Calculated properties

Calculations on a surface Ru atom (bonded to O and 9 Ru, and to N of the adsorbate; 1.1 Å below the adsorbate-free surface's top heavy atom; one of 2 alike) beside the adsorbed product of the step N2H4 → NHNH2* + H* (N2H4 dissociates at a bond to H) on Ru(0001) slab with an ordered (2×2) overlayer of O adatoms in threefold hcp positions (¼ monolayer) (at a coverage of 0.99/nm²) with PBEsol ΔSCF on r2SCAN+rVV10 geometries (remark: the product may have lower forms) yield a core-level Ru 3d5/2 binding energy (from the Fermi level, calibrated to one measured line) of 280.31 eV and a core-level Ru 3d5/2 binding-energy shift (relative to the substrate's own line) of 0.32 eV.
Calculations on a surface Ru atom (bonded to 6 Al and 4 Ru, and to Ti of the adsorbate; 0.2 Å below the adsorbate-free surface's top heavy atom) beside intact adsorbed TiCl4 on clean RuAl(110) surface (at a coverage of 1.00/nm²) with RPBE ΔSCF on r2SCAN+rVV10 geometries (remark: its lab check passed, but had no case like this; partly dissociated, with a bond stretched by over 18%; its calibration, in a metal, may not carry over; at best metastable, as a reacted form is lower) yield a core-level Ru 3d5/2 binding energy (from the Fermi level, calibrated to one measured line) of 279.15 eV.